Computed values

Task: estimate the r2SCAN result for ordered HfAuIn0.5Ga0.5 [R3m, No. 160] (superlattice with 2/2 periodicity).
Answer: cell volume per atom 21.0 Å³ per atom